Task: estimate the HSE06 on r2SCAN+rVV10 geometries result for a freestanding (100)-oriented antipolar Pbca HfO₂ thin film with a thickness of 6 cation layers (indexed with a = 10.0 Å, b = 5.2 Å, c = 5.0 Å, 2 × (O → 2 F) per 26 Å² surface cell on each side) (remark: not checked against measurements).
Answer: surface energy (mean of both faces, relative to the crystal and free HF and H2O at 0 K) -1.0 J/m2, energy relative to the bulk monoclinic (P21/c) phase and free HF and H2O at 0 K -205.5 meV per cation, energy of the crystal that it was cut from relative to the bulk monoclinic (P21/c) phase 57.8 meV per cation, energy change from the bare film (per O replaced by 2 F, taking up HF and giving off H2O, negative if favorable) -2.391 eV, magnitude of the difference between its faces' vacuum levels 0.00 eV and change in ionisation energy from the bare film (from the bulk band edge, mean of both faces) -0.06 eV

Q: What does r2SCAN+rVV10 give for the reaction Ru(tmm)(CO)3 → Ru(tmm)(CO)2* + CO* (Ru(tmm)(CO)3 = tricarbonyl(trimethylenemethane)ruthenium) at a full inhibitor layer of hexanethiol (bound by HexSH → C6H13S* + ½ H2; 6.1 per nm²), less one molecule per cell, on bare Cu(111) surface (cell footprint 1.48 nm²) (remark: not checked against measurements; the inhibitors move aside, over an unknown barrier)?
A: The reaction energy (from the separated reactants to the adsorbed products) is 1.96 eV.

Q: What does ωB97M-V//PBE0-D3(BJ) give for the gas-phase reaction SiH3Cl + NH3 → SiH3(NH2) + HCl?
A: The reaction enthalpy at 298 K is 43.7 kJ/mol, the Gibbs energy of reaction at 298 K and 1 bar is 41 kJ/mol, the Gibbs energy of reaction at 500 K and 1 bar is 39 kJ/mol and the Gibbs energy of reaction at 700 K and 1 bar is 37 kJ/mol.

Task: estimate the r2SCAN+rVV10 result for the reaction acetone → C3H5O* + H* (by C-H scission, on the surface's metal atoms) on bare TiN(100) surface (cell footprint 1.16 nm²).
Answer: Bader charge of the reacting Ti atom at the transition state 1.86 e, Bader charge of the reacting C atom at the transition state -0.03 e and Bader charge of the reacting H atom at the transition state -0.30 e

Task: estimate the a collision-limit estimate on ωB97M-V//PBE0-D3(BJ) result for the gas-phase reaction SeH(NiPr2) → SeH + NiPr2 (remark: not checked against measurements).
Answer: log10 of an upper bound on the high-pressure rate constant in s⁻¹ (200 °C) -2.3, log10 of an upper bound on the high-pressure rate constant in s⁻¹ (300 °C) 1.3 and log10 of an upper bound on the high-pressure rate constant in s⁻¹ (400 °C) 3.8

Task: estimate the hybrid DFT (HSE06) result for a vacancy of O next to interstitial H in wurtzite ZnO (space group P63mc) (net spin 0 μB at charge +3 and 1 μB at charge +2, in a metastable form at charge +3) (remark: one charge is never the lowest (negative U); the pair isn't bound at some charges; one vibration describes it poorly; from an extrapolated curve; such barriers missed their lab check, and real ones can be far lower).
Answer: classical capture barrier from the configuration-coordinate curves (electron capture at charge +3) 0.00 eV, Marcus capture barrier (electron capture at charge +3) 0.00 eV and Marcus capture barrier (hole capture at charge +2) 0.00 eV

Task: estimate the r2SCAN ΔSCF on r2SCAN+rVV10 geometries result for a surface Al atom (bonded to 4 O, and to C of the adsorbate; 1.5 Å below the adsorbate-free surface's top heavy atom) beside reacted ZnEt2 (split into C2H5Zn (on O) and C2H5 (on Al)) on amorphous Al2O3 with 7.2 OH per nm² (coverage 0.45 per nm²) (remark: its lab check passed, but had no case like this; one small patch, and a learned potential made the glass; the surface is metastable, as it has a lower form; other products may be lower).
Answer: core-level Al 2p3/2 binding-energy shift (relative to the substrate's own line) -0.31 eV, initial-state part of the Al 2p3/2 shift (relative to the substrate's own line) -0.33 eV and final-state (screening) part of the Al 2p3/2 shift (relative to the substrate's own line) 0.02 eV

Task: estimate the DFT (r2SCAN) result for the 13 O atoms (those within 4 Å of the defect) at an O vacancy (charge +2; the missing O was bonded to 3 In and 1 Zn; nearest metals Zn at 1.9 Å, In at 1.9 Å, In at 2.6 Å, In at 2.9 Å and In at 3.0 Å) in amorphous mixed oxide of indium, gallium and zinc in the atomic proportions 3:1:2 (remark: not checked against measurements; a learned potential made the glass; without the cell's charged background, about 0.2 eV higher per unit of positive charge).
Answer: mean initial-state O 1s binding-energy shift (relative to the same atoms without the defect) -0.05 eV

Task: estimate the detailed balance with unit sticking on RPBE//rev-vdW-DF2 result for AlFI₂/Al₃Ti(110) (Al-terminated) (remark: the same calculation in rev-vdW-DF2 missed its lab check on binding energies).
Answer: log10 of the desorption rate constant in s⁻¹ (200 °C) 2.5, log10 of the desorption rate constant in s⁻¹ (300 °C) 5.1 and log10 of the desorption rate constant in s⁻¹ (400 °C) 6.8

Task: estimate the r2SCAN+rVV10 result for tetragonal (P42/nmc) Hf0.5Zr0.5O2 with Al on 6.25% of the cation sites and Ta on 6.25% of the cation sites (clamped to the polar phase's (001) plane at -2% biaxial strain, in its own lowest orientation, one quasi-random Hf14Zr14Al2Ta2O64 cell) (remark: this method missed its lab check; the tetragonal cell is distorted, and is tetragonal only on average).
Answer: mean static permittivity (at fixed strain) 27.7, static permittivity normal to the film (at fixed strain, with its fourfold axis along the film's normal) 17.4, lowest principal static permittivity (at fixed strain) 17.4, middle principal static permittivity (at fixed strain) 29.3 and highest principal static permittivity (at fixed strain) 36.6

Q: What does transition-state theory on rev-vdW-DF2//r2SCAN+rVV10 give for the reaction HfCl4 → HfCl3* + Cl* at a full inhibitor layer of methanesulfonic acid (bound by MeSO3H → CH3SO3* + ½ H2; 5.7 per nm²) on bare Ru(0001) (1.57 nm² cell, gas at 10 Pa) (remark: not checked against measurements; from a constrained structure, not a true saddle; includes a rearrangement of the surface; the inhibitors move aside, over an unknown barrier; the top may be a constrained point on the way into the layer; with estimated vibrations)?
A: The log10 of the rate constant of the reaction from the adsorbed state in s⁻¹ (250 °C) is -1.9.

Task: estimate the RPBE//rev-vdW-DF2 result for P adlayer on the Si-terminated Mo₃Si(110) surface (1.35 nm² of surface per periodic cell) (remark: not checked against measurements; at best metastable in rev-vdW-DF2).
Answer: mean formation energy per adsorbate (17.7 per nm², against PH3(g) and H2(g)) 0.07 eV and mean formation energy per adsorbate (18.5 per nm², against PH3(g) and H2(g)) 0.13 eV

Task: estimate the scalar-relativistic Hartree-Fock result for an isolated neutral Nb–In atom pair (lowest electronic state found, relative to the separated-atom limit) (remark: not checked against measurements).
Answer: interaction energy (0.35 Å apart) 8071.1 eV, interaction energy (0.4 Å apart) 5547.6 eV, interaction energy (0.45 Å apart) 3947.5 eV, interaction energy (0.5 Å apart) 2909.9 eV, interaction energy (0.6 Å apart) 1682.4 eV and interaction energy (0.7 Å apart) 995.7 eV

Q: What does DFT (PBEsol) give for the close-packed B-type step (triangular microfacet) on the (111) surface of cobalt disilicide (CaF2-type, no reconstruction, vicinal (110) with 4.3 Å wide terraces ending in a complete Si-Co-Si trilayer, step one trilayer high, 2nd-lowest-energy edge (PBEsol, mid-range μ), minimum edge CN = 3 on Si, +1 Si per period vs. bulk plus terraces) (remark: such dipoles came out smaller than the few measured ones)?
A: The step dipole moment per period (positive if it lowers the work function) is 0.103 D.

Task: estimate the r2SCAN+rVV10 result for a 3-atom Ir cluster on β-Si₃N₄(101̄0) with 4.5 NH₂ and 4.5 NH per nm² (remark: this method missed its lab check; reactions weren't searched for, so a lower one may exist).
Answer: energy of a form that breaks surface bonds, relative to the lowest intact form -0.49 eV

Q: What does DFT (r2SCAN) give for an O atom (neighbours Ga at 1.89 Å (which has 4 O), Ga at 1.91 Å (5 O), Ga at 2.03 Å (4 O); 2.38 Å from the defect) at interstitial H (charge -1; as H on metal; nearest metals Zn at 1.6 Å, Ga at 1.8 Å, Ga at 2.7 Å, Ga at 3.4 Å and Ga at 3.4 Å) in amorphous mixed oxide of indium, gallium and zinc in the atomic proportions 1:4:1 (remark: such values missed their lab check; a learned potential made the glass; usually not the lowest form at this charge)?
A: The quadrupole coupling C_Q of ¹⁷O is 5.81 MHz and the field-gradient asymmetry η is 0.44.